{"compound": "Ti4ZnInN2", "space_group": "P-6m2", "method": "HSE06", "minimum optical phonon frequency ω_min at the Γ point (imaginary modes negative) [cm^-1]": 80.09}